Q: What does harmonic transition-state theory on rev-vdW-DF2 give for c-[C(C(CH<sub>2</sub>)<sub>2</sub>)CH(O)CHC(C)CHCH]* → c-[C(C(CH)(CH<sub>2</sub>))CH(O)CHC(C)CHCH]* + H* on Ru(0001) (remark: this method missed its lab check on barriers)?
A: The log10 k<sub>f</sub>(200 °C) in s⁻¹ is 4.8, the log10 k<sub>f</sub>(300 °C) in s⁻¹ is 6.3, the log10 k<sub>f</sub>(400 °C) in s⁻¹ is 7.4 and the lg(k<sub>rev</sub>/s⁻¹) at 300 °C, site-normalised, unit coverages is 6.9.

Task: estimate the harmonic transition-state theory on rev-vdW-DF2 result for the reaction Al(hfac)* → Al* + hfac* on Rh(211) (hfac: hexafluoroacetylacetonate) (remark: this method missed its lab check on barriers; a much lower path may exist).
Answer: log10 k<sub>f</sub>(200 °C) in s⁻¹ -4.0, log10 k<sub>f</sub>(300 °C) in s⁻¹ -0.9, log10 k<sub>f</sub>(400 °C) in s⁻¹ 1.3 and lg(k<sub>rev</sub>/s⁻¹) at 300 °C, site-normalised, unit coverages 8.5

Q: What does harmonic transition-state theory on r2SCAN+rVV10//rev-vdW-DF2 give for the reaction CH2CN* → CH2* + CN* on Ni-terminated δ-Ni2Si(100) (axes b < a < c) (remark: the same calculation in rev-vdW-DF2 missed its lab check on barriers)?
A: The log10 k<sub>f</sub>(200 °C) in s⁻¹ is 2.3, the log10 k<sub>f</sub>(300 °C) in s⁻¹ is 4.0, the log10 k<sub>f</sub>(400 °C) in s⁻¹ is 5.3 and the lg(k<sub>rev</sub>/s⁻¹) at 300 °C, site-normalised, unit coverages is 6.1.

Q: What does harmonic transition-state theory on optB88-vdW//rev-vdW-DF2 give for the surface reaction Mo(NH<sub>3</sub>)Cl(ads) → Mo(NH<sub>3</sub>)(ads) + Cl(ads) on the Mo/N-terminated (001) plane of β-Mo<sub>2</sub>N (remark: the same calculation in rev-vdW-DF2 missed its lab check on barriers)?
A: The log10 k<sub>f</sub>(200 °C) in s⁻¹ is 10.7, the log10 k<sub>f</sub>(300 °C) in s⁻¹ is 11.0, the log10 k<sub>f</sub>(400 °C) in s⁻¹ is 11.3 and the lg(k<sub>rev</sub>/s⁻¹) at 300 °C, site-normalised, unit coverages is 12.1.

Task: estimate the harmonic transition-state theory on r2SCAN+rVV10//rev-vdW-DF2 result for scission of AlH(CH<sub>3</sub>)Br* into AlH(CH<sub>3</sub>)* and Br* on γ-TiAl(110) terminated by Al (remark: the same calculation in rev-vdW-DF2 missed its lab check on barriers; the slab's lower magnetic state isn't used).
Answer: log10 k<sub>f</sub>(200 °C) in s⁻¹ 10.7, log10 k<sub>f</sub>(300 °C) in s⁻¹ 11.1, log10 k<sub>f</sub>(400 °C) in s⁻¹ 11.3, lg(k<sub>rev</sub>/s⁻¹) at 300 °C, site-normalised, unit coverages 11.9 and log₁₀ of the surface reaction probability per collision from the gas phase at 300 °C 0.0

Task: estimate the harmonic transition-state theory on optB88-vdW//rev-vdW-DF2 result for the AlH(CH3)2* + RuCl4* → AlH(CH3)2Cl* + RuCl3* step on the (100) surface of RuAl with Al termination (remark: the same calculation in rev-vdW-DF2 missed its lab check on barriers).
Answer: log10 of the forward rate constant in s⁻¹ at 200 °C, per site at unit coverages 7.7, log10 of the forward rate constant in s⁻¹ at 300 °C, per site at unit coverages 8.5 and log10 of the forward rate constant in s⁻¹ at 400 °C, per site at unit coverages 9.2

Task: estimate the harmonic transition-state theory on RPBE//rev-vdW-DF2 result for the reaction Ir(cyclo[CCHCHCHCH])(CO)2* → Ir(CO)2* + cyclo[CCHCHCHCH]* on Si-terminated IrSi(011) (axes b < a < c).
Answer: log10 k<sub>f</sub>(200 °C) in s⁻¹ 7.5, log10 k<sub>f</sub>(300 °C) in s⁻¹ 8.6, log10 k<sub>f</sub>(400 °C) in s⁻¹ 9.4 and lg(k<sub>rev</sub>/s⁻¹) at 300 °C, site-normalised, unit coverages 4.6

Q: What does harmonic transition-state theory on optB88-vdW//rev-vdW-DF2 give for SiHOH* dissociation into OH* and SiH* on Mo(111) (remark: the same calculation in rev-vdW-DF2 missed its lab check on barriers)?
A: The log10 k<sub>f</sub>(200 °C) in s⁻¹ is 9.6, the log10 k<sub>f</sub>(300 °C) in s⁻¹ is 10.2, the log10 k<sub>f</sub>(400 °C) in s⁻¹ is 10.7 and the lg(k<sub>rev</sub>/s⁻¹) at 300 °C, site-normalised, unit coverages is 7.2.

Q: What does harmonic transition-state theory on r2SCAN+rVV10//rev-vdW-DF2 give for the reaction CH3C(C)CH2* + O* → CH3C(C)CH* + OH* on W(110) (remark: the same calculation in rev-vdW-DF2 missed its lab check on barriers)?
A: The log10 of the forward rate constant in s⁻¹ at 200 °C, per site at unit coverages is 0.0, the log10 of the forward rate constant in s⁻¹ at 300 °C, per site at unit coverages is 2.3, the log10 of the forward rate constant in s⁻¹ at 400 °C, per site at unit coverages is 3.9 and the lg(k<sub>rev</sub>/s⁻¹) at 300 °C, site-normalised, unit coverages is 7.0.

Task: estimate the harmonic transition-state theory on optB88-vdW//rev-vdW-DF2 result for CCHNHC* → CCHNC* + H* on Ni(111) (remark: the same calculation in rev-vdW-DF2 missed its lab check on barriers).
Answer: log10 k<sub>f</sub>(200 °C) in s⁻¹ -1.3, log10 k<sub>f</sub>(300 °C) in s⁻¹ 1.3, log10 k<sub>f</sub>(400 °C) in s⁻¹ 3.1 and lg(k<sub>rev</sub>/s⁻¹) at 300 °C, site-normalised, unit coverages 0.4

Task: estimate the harmonic transition-state theory on optB88-vdW//rev-vdW-DF2 result for Al(CH<sub>3</sub>CH(CH<sub>2</sub>)CH<sub>3</sub>)3F* → Al(CH<sub>3</sub>CH(CH<sub>2</sub>)CH<sub>3</sub>)3* + F* on the Al-terminated Al<sub>3</sub>Ta(110) surface (remark: the same calculation in rev-vdW-DF2 missed its lab check on barriers).
Answer: log10 k<sub>f</sub>(200 °C) in s⁻¹ 2.7, log10 k<sub>f</sub>(300 °C) in s⁻¹ 4.6, log10 k<sub>f</sub>(400 °C) in s⁻¹ 6.0 and lg(k<sub>rev</sub>/s⁻¹) at 300 °C, site-normalised, unit coverages 11.3

Q: What does harmonic transition-state theory on RPBE//rev-vdW-DF2 give for splitting of chemisorbed TiBr<sub>2</sub> into adsorbed TiBr and a bromine adatom on Al-terminated Al<sub>3</sub>Ti(110) (remark: the program warned about an electronic state)?
A: The log10 k<sub>f</sub>(200 °C) in s⁻¹ is 6.6, the log10 k<sub>f</sub>(300 °C) in s⁻¹ is 7.6, the log10 k<sub>f</sub>(400 °C) in s⁻¹ is 8.3 and the lg(k<sub>rev</sub>/s⁻¹) at 300 °C, site-normalised, unit coverages is 10.8.